| crystal | space group | case | method | remark | surface energy per unit area [J/m2] |
|---|---|---|---|---|---|
| Ag$_{2}$GeSSe$_{2}$(100) slab | Cmc2$_{1}$, no. 36 | t$_{film}$ = 6.1 Å | PET-OMat-S (machine-learned potential) | - | 0.09 |
| H$_{2}$V$_{2}$O$_{5}$(100) slab | C2/m, no. 12 | t$_{film}$ = 11.9 Å | r2SCAN+D3(BJ) | - | 0.69 |
| In$_{3}$Ga$_{2}$Sn$_{2}$(100) slab | C2/m, no. 12 | t$_{film}$ = 5.1 Å | r²SCAN | - | 0.37 |
| Ni$_{5}$Al$_{3}$(100) slab | Pbam, no. 55 | t$_{film}$ = 7.4 Å | GGA-PBEsol | - | 2.44 |
| Nb$_{2}$VAu$_{2}$(001) slab | I4/mmm, no. 139 | t$_{film}$ = 15.2 Å | PET-OMAD-S (machine-learned potential) | - | 1.46 |
| Y$_{2}$InN(001) slab | Cmcm, no. 63 | t$_{film}$ = 4.8 Å | TM | doubtful: it includes the strain energy of another functional's geometry | 1.20 |
| FeCuO3 | R-3 | (0001) surface, 18.2 Å film | GGA-PBEsol | not the ground state | 0.52 |
| Ta7Nb | I4/mmm | (100) surface, 4.6 Å film | r²SCAN | - | 2.55 |
| CrMo$_{3}$C$_{2}$N$_{2}$(11$\bar{2}$0) slab | P3m1, no. 156 | t$_{film}$ = 5.6 Å | r²SCAN | - | 2.82 |
| Ag2SnTe3 | Cmc21 | (110) surface, 20.2 Å film | r²SCAN | - | 0.25 |
| FeAlGe(001) slab | P4/nmm, no. 129 | t$_{film}$ = 16.4 Å | PET-OMat-S (machine-learned potential) | - | 1.18 |
| YbMn2Ge2 | I4/mmm | (100) surface, 5.8 Å film | PET-OMat-S (machine-learned potential) | - | 1.65 |
| Sc$_{2}$Ag$_{2}$SnS$_{6}$(010) slab | C2/m, no. 12 | t$_{film}$ = 11.2 Å | r²SCAN | - | 0.80 |
| NiCu$_{2}$Al$_{2}$(010) slab | Cm, no. 8 | t$_{film}$ = 7.1 Å | MACE-MPA-0 (machine-learned potential) | - | 1.62 |
| Cd$_{2}$Zn$_{3}$Se$_{5}$(11$\bar{2}$0) slab | R3m, no. 160 | t$_{film}$ = 6.1 Å | GGA-PBEsol | - | 0.38 |
| Nb$_{2}$Co$_{2}$GaSb(110) slab | I$\bar{4}$2d, no. 122 | t$_{film}$ = 8.2 Å | SevenNet-l3i5+D3(BJ) (machine-learned potential) | - | 2.13 |
| Ba$_{4}$N$_{2}$HBr(11$\bar{2}$0) slab | R$\bar{3}$m, no. 166 | t$_{film}$ = 6.0 Å | r²SCAN | - | 0.59 |
| Ti$_{3}$MoC$_{3}$N(11$\bar{2}$0) slab | R3m, no. 160 | t$_{film}$ = 4.5 Å | r2SCAN+SOC | doubtful: it includes the strain energy of another functional's geometry | 3.39 |
| Sc$_{3}$TiIr$_{4}$(110) slab | P4/mmm, no. 123 | t$_{film}$ = 10.9 Å | r2SCAN+SOC | doubtful: it includes the strain energy of another functional's geometry | 2.02 |
| YRh$_{2}$GaSi(100) slab | P4/nmm, no. 129 | t$_{film}$ = 6.1 Å | HISS | doubtful: it includes the strain energy of another functional's geometry | 1.66 |
| Ge$_{2}$Bi$_{2}$Se$_{5}$(010) slab | Cm, no. 8 | t$_{film}$ = 11.5 Å | GGA-PBEsol | - | 0.22 |
| WC-type HfS | P-6m2 | (11-20) surface, 8.4 Å film | WC | doubtful: it includes the strain energy of another functional's geometry | 2.10 |
| copper disulfide (CuS$_{2}$) | R$\bar{3}$m, no. 166 | (11$\bar{2}$0) face, t$_{film}$ = 12.7 Å | vdW-DF-C09 | doubtful: it includes the strain energy of another functional's geometry | 0.81 |
| MnAl$_{3}$(100) slab | P4$_{2}$/mnm, no. 136 | t$_{film}$ = 6.2 Å | r2SCAN+rVV10 | doubtful: it includes the strain energy of another functional's geometry | 1.72 |
| Mn$_{6}$Ge$_{2}$P(10$\bar{1}$0) slab | P$\bar{6}$2m, no. 189 | t$_{film}$ = 10.9 Å | GGA-PBEsol | - | 2.29 |
| Cs4HgP2 | R-3m | (11-20) surface, 12.2 Å film | r²SCAN | - | 0.23 |
| ZrPd$_{2}$O$_{6}$(11$\bar{2}$0) slab | P$\bar{3}$1m, no. 162 | t$_{film}$ = 10.2 Å | r2SCAN+D3(BJ) | - | 1.98 |
| MgCu6Zn6 | P6/mmm | (10-11) surface, 3.8 Å film | HSE | doubtful: it includes the strain energy of another functional's geometry | 1.14 |
| Sc$_{5}$Pd$_{4}$Zn(101) slab | P4/mmm, no. 123 | t$_{film}$ = 9.6 Å | PET-MAD-S 1.6 (machine-learned potential) | - | 1.78 |
| ZrIr$_{2}$Zn(110) slab | Fm$\bar{3}$m, no. 225 | t$_{film}$ = 6.6 Å | r2SCAN-L | doubtful: it includes the strain energy of another functional's geometry | 1.90 |
| orthorhombic gersdorffite (nickel arsenic sulfide) | - | (010) face, t$_{film}$ = 16.8 Å | r2SCAN+rVV10 | - | 0.94 |
| Ir$_{3}$Si$_{2}$(11$\bar{2}$0) slab | P$\bar{3}$m1, no. 164 | t$_{film}$ = 7.9 Å | PET-OMat-S (machine-learned potential) | - | 2.06 |